- S solute at the fcc Cu Σ5 (001) twist grain boundary, one solute per 0.64 nm² of boundary area: r²SCAN (remark: this method missed its lab check) min E_seg vs. substitutional solute in bulk Cu (E_seg < 0: segregation favored) -0.70 eV
- Cu(111)/double-layer graphene coincidence interface containing Mg, area per solute 0.66 nm², commensurate at 12:13 surface cells, twist angle of 16.1°, in-plane strains of -1.5% and -1.5% in the graphene: r2SCAN+rVV10 (remark: not checked against measurements; an idealized interface, with no sites tried inside the graphene) min E_seg vs. substitutional solute in bulk Cu (E_seg < 0: segregation favored) -0.54 eV
- Sn at the coincidence interface of Cu(111) with N-terminated wurtzite AlN(000-1), one solute atom per 0.72 nm², matched at 13:9 surface cells, rotated by 13.9°, AlN strained by -2.2% and -2.2%: RPBE (remark: not checked against measurements; an idealized interface, with no sites tried inside the AlN) min E_seg vs. substitutional solute in bulk Cu (E_seg < 0: segregation favored) -0.67 eV
- Mn at the Cu/TiN coincidence phase boundary with (111) planes facing each other and Ti-terminated TiN, solute on an Cu site, 1.1 Å from the interface, 0.66 nm²/solute, 4:3 matched surface cells, rotated 30°, TiN strained by -2.4%/-2.4%: r²SCAN (remark: not checked against measurements; an idealized interface, with no sites tried inside the TiN) energy of the segregated solute minus that of the solute on a substitutional site in bulk Cu 0.07 eV
- interfacial Bi in the Cu(111)/bcc-Ta(110) coincidence-lattice supercell, substituting on the most compressed Cu site, one solute atom per 0.78 nm², matched at 14:10 surface cells, rotated by 10.2°, Ta strained by 3.1% and -2.7%: r²SCAN (remark: not checked against measurements; an idealized interface, with no sites tried inside the Ta) energy of the segregated solute minus that of the solute on a substitutional site in bulk Cu 0.17 eV
- Bi at the Cu/TaN coincidence phase boundary, (111) plane of Cu against the Ta-terminated (0001) plane of WC-type TaN, Γ = 1/0.66 atoms/nm², 4:3 interface supercell, twisted by 30°, TaN lattice strained -0.6% and -0.6%: RPBE (remark: not checked against measurements; an idealized interface, with no sites tried inside the TaN) min E_seg vs. substitutional solute in bulk Cu (E_seg < 0: segregation favored) -0.25 eV
- F at the coincidence-site interface formed by joining Cu(111) to Ru(0001), A = 0.72 nm² per solute, coincidence lattice of 13:12 surface meshes, azimuthal rotation 16.1°, Ru strained by -2.7% and -2.7%: r²SCAN (remark: not checked against measurements; an idealized interface, with no sites tried inside the Ru) min E_seg vs. substitutional solute in bulk Cu (E_seg < 0: segregation favored) -0.54 eV
- Cl at the coincidence-lattice interface between Cu(111) and Si-terminated 3C-SiC(111), solute on an Cu site, 0.7 Å from the interface, 0.72 nm²/solute, 13:9 matched surface cells, rotated 13.9°, SiC strained by -1.4%/-1.4%: r²SCAN (remark: not checked against measurements; an idealized interface, with no sites tried inside the SiC; the solute relaxes over 1 Å off that site) energy of the segregated solute minus that of the solute on a substitutional site in bulk Cu -0.74 eV
- Mg at the Cu(111)/α-Al2O3(0001) coincidence interface with Al-terminated α-Al2O3, most favourable interstitial site, a single solute atom per 0.72 nm², 13:4 in-plane cell ratio, misoriented by 13.9°, Al2O3 strained -4.2%/-4.2%: r²SCAN (remark: not checked against measurements; an idealized interface, with no sites tried inside the Al2O3; the cell's two interfaces act on each other across the thin layer) energy of the segregated solute minus that of the solute on a substitutional site in bulk Cu -1.08 eV
- Mg at the coincidence-site interface formed by joining Cu(111) to Ti(0001), A = 0.66 nm² per solute, coincidence lattice of 4:3 surface meshes, azimuthal rotation 30°, Ti strained by -0.6% and -0.6%: r²SCAN (remark: not checked against measurements; an idealized interface, with no sites tried inside the Ti) min E_seg vs. substitutional solute in bulk Cu (E_seg < 0: segregation favored) 0.00 eV
- Bi at the Cu(111)/α-quartz SiO2(0001) coincidence interface with O-terminated SiO2, most compressed Cu site substituted (one solute per 0.66 nm²), 4:1 commensurate cells, misorientation 0°, SiO2 strains 2.8% and 2.8%: r²SCAN (remark: not checked against measurements; an idealized interface, with no sites tried inside the SiO2) energy of the segregated solute minus that of the solute on a substitutional site in bulk Cu 0.33 eV